DFT results

An In atom (neighbours O at 2.11, 2.14, 2.16, 2.20 and 2.27 Å; nearest metal In at 3.22 Å; 4.95 Å from the defect) at an O vacancy (charge +1; the missing O was bonded to 1 In, 1 Ga and 2 Zn; nearest metals Ga at 1.9 Å, Zn at 2.2 Å, Zn at 2.3 Å, In at 2.4 Å and Zn at 3.3 Å) in am-InGaZnO4 was studied in HSE06 on r²SCAN geometries (remark: a learned potential made the glass; it may ionize in a larger cell; this form is never the stable one in HSE06), where its s-orbital spin population in the atom's PAW sphere equals 0.006 electrons, its on-site p spin magnetisation within the PAW radius equals 0.002 electrons and its spin-up minus spin-down d occupation in the atom's PAW sphere equals 0.000 electrons.